First-principles data

AlAsC2Mn4 (space group P-6m2), spins ferromagnetic by HSE03 => electronic density of states near the Fermi level (within about 0.2 eV) 0.362 states/eV per atom, spin polarisation near the Fermi level 0.79 %, highest spin moment of any atom 3.393 Bohr magnetons
Co3CuPt (space group R3m), at 5 GPa by DFT-PBEsol => electronic density of states near the Fermi level (within about 0.2 eV) 0.924 states/eV per atom, spin polarisation near the Fermi level -65.56 %, highest spin moment of any atom 1.720 Bohr magnetons
Te4V5 (space group I4/m), at 1.5 GPa by DFT-PBEsol => electronic density of states near the Fermi level (within about 0.2 eV) 0.667 states/eV per atom, spin polarisation near the Fermi level -0.50 %, highest spin moment of any atom 0.083 Bohr magnetons
Ba3Ge2Si2 (space group Immm) by DFT-PBEsol => electronic density of states near the Fermi level (within about 0.2 eV) 0.588 states/eV per atom, polycrystalline shear modulus in the Voigt-Reuss-Hill approximation 22.42 GPa, Hill Young's modulus E_H 57.00 GPa, Poisson's ratio (Voigt–Reuss–Hill average) 0.271, polycrystalline P-wave velocity 3.717 km s⁻¹, transverse elastic wave velocity in the polycrystal 2.083 km s⁻¹
Mo3Au5 (space group Cmmm), on the lattice of Cr3Au5 by DFT-PBEsol (remark: doubtful: a control may not isolate what it is meant to, or may not be quite as described) => electronic density of states near the Fermi level (within about 0.2 eV) 0.945 states/eV per atom
UAsTe (space group I4/mmm) by DFT-r2SCAN => electronic density of states near the Fermi level (within about 0.2 eV) 0.793 states/eV per atom, spin polarisation near the Fermi level 80.03 %, highest spin moment of any atom 2.372 Bohr magnetons; vs measured: ordered moment 1.6 μB (UGeTe type, for U)
Ga3Mg2Ru2 (space group C2/m) by DFT-PBEsol => electronic density of states near the Fermi level (within about 0.2 eV) 0.467 states/eV per atom
hexagonal OZr (space group P-62m), +0.5% biaxial strain in the (0001) plane by DFT-PBEsol => electronic density of states near the Fermi level (within about 0.2 eV) 0.060 states/eV per atom, strain-induced change in total energy 0.641 meV atom⁻¹, average in-plane stress (σ_xx + σ_yy)/2 (tensile > 0) 1.666 GPa
InMgNiPt (space group F-43m), at 6 GPa by DFT-PBEsol => electronic density of states near the Fermi level (within about 0.2 eV) 0.489 states/eV per atom, mean magnitude of the group velocity on the Fermi surface 6.892 10⁵ m/s
N5Sc4Zr (space group I4/m), -0.5% biaxial strain in the (100) plane by DFT-r2SCAN => electronic density of states near the Fermi level (within about 0.2 eV) 0.141 states/eV per atom, strain-induced change in total energy 0.929 meV atom⁻¹, average in-plane stress (σ_xx + σ_yy)/2 (tensile > 0) -2.613 GPa
Al4Fe5V (space group P4/mmm) by DFT-r2SCAN => electronic density of states near the Fermi level (within about 0.2 eV) 0.498 states/eV per atom, spin polarisation near the Fermi level -21.97 %, highest spin moment of any atom 2.454 Bohr magnetons, orbital part of the moment on the most strongly magnetic element 0.021 Bohr magnetons
Ge4IrRh (space group P4/mmm) by MS-B86bl => electronic density of states near the Fermi level (within about 0.2 eV) 0.399 states/eV per atom
HfP2Sb2Zr3 (space group P3m1), -1.5% biaxial strain in the (10-10) plane by r2SCAN+SOC => electronic density of states near the Fermi level (within about 0.2 eV) 0.232 states/eV per atom
Ta3NbRu3Co (space group Amm2) by vdW-DF-cx => electronic density of states near the Fermi level (within about 0.2 eV) 0.889 states/eV per atom
Ru7Ti (space group Fm-3m) by optB86b-vdW => electronic density of states near the Fermi level (within about 0.2 eV) 1.103 states/eV per atom
Co2NiTi (space group I-4m2) by GAM (remark: doubtful) => electronic density of states near the Fermi level (within about 0.2 eV) 0.965 states/eV per atom, mean magnitude of the group velocity on the Fermi surface 2.486 10⁵ m/s, spin polarisation near the Fermi level -57.98 %, highest spin moment of any atom 1.558 Bohr magnetons
CoNi2PtSi5 (space group Imm2), +4.5% biaxial strain in the (001) plane by vdW-DF-cx => electronic density of states near the Fermi level (within about 0.2 eV) 0.423 states/eV per atom
CuTe (space group P4/nmm) by DFT (LDA) => electronic density of states near the Fermi level (within about 0.2 eV) 0.567 states/eV per atom, mean magnitude of the group velocity on the Fermi surface 5.431 10⁵ m/s
Co2NiSn (space group P4/mmm), on the lattice of Co2NiGa by DFT-r2SCAN => electronic density of states near the Fermi level (within about 0.2 eV) 0.809 states/eV per atom, mean magnitude of the group velocity on the Fermi surface 2.916 10⁵ m/s, spin polarisation near the Fermi level -49.71 %, highest spin moment of any atom 1.443 Bohr magnetons
LaCuAg3Si2 (space group Amm2) by DFT-r2SCAN => electronic density of states near the Fermi level (within about 0.2 eV) 0.323 states/eV per atom
AlPd3 (space group Pm-3m) by DFT-HSE06 => electronic density of states near the Fermi level (within about 0.2 eV) 0.488 states/eV per atom, mean magnitude of the group velocity on the Fermi surface 5.554 10⁵ m/s
Ge5MoNb2Si (space group C2) by LAK => electronic density of states near the Fermi level (within about 0.2 eV) 0.321 states/eV per atom
ZrNiAuSi2 (space group I-4m2) by DFT (LDA) => electronic density of states near the Fermi level (within about 0.2 eV) 0.352 states/eV per atom
Cl6TlW (space group F-43m) by DFT (LDA) => electronic density of states near the Fermi level (within about 0.2 eV) 0.784 states/eV per atom
Sb2Zn3 (space group C2/m), +2.4% biaxial strain in the (010) plane, other dimensions held by DFT (LDA) (remark: doubtful: the average over energy may be far from the value at the Fermi level itself, and can even change the other way) => electronic density of states near the Fermi level (within about 0.2 eV) 0.029 states/eV per atom
Hf4N4Nb (space group I4/m) by DFT-r2SCAN => electronic density of states near the Fermi level (within about 0.2 eV) 0.300 states/eV per atom, polycrystalline shear modulus in the Voigt-Reuss-Hill approximation 153.1 GPa, Hill Young's modulus E_H 382.4 GPa, elastic stiffness coefficient c11 476.9 GPa, elastic stiffness coefficient c12 176.6 GPa, elastic stiffness coefficient c13 119.7 GPa
ZrWSe4 (space group P2/m) by rVV10 => electronic density of states near the Fermi level (within about 0.2 eV) 0.589 states/eV per atom, polycrystalline shear modulus in the Voigt-Reuss-Hill approximation 26.47 GPa, Hill Young's modulus E_H 65.41 GPa, Poisson's ratio (Voigt–Reuss–Hill average) 0.236
MoTa4Zr (space group Amm2), +3% biaxial strain in the (010) plane, other dimensions held by SCAN+rVV10 => electronic density of states near the Fermi level (within about 0.2 eV) 1.326 states/eV per atom
IrNb5 (space group Cmmm), at 8 GPa by DFT-r2SCAN => electronic density of states near the Fermi level (within about 0.2 eV) 0.538 states/eV per atom
C15 Cr2Ti by DFT-PBEsol => electronic density of states near the Fermi level (within about 0.2 eV) 0.544 states/eV per atom
WMoO6 (space group P4/mmm), at 7.5 GPa by DFT-PBEsol => electronic density of states near the Fermi level (within about 0.2 eV) 0.167 states/eV per atom
Nb3Au2 (space group I4/mmm), -0.5% biaxial strain in the (001) plane by TM => electronic density of states near the Fermi level (within about 0.2 eV) 0.680 states/eV per atom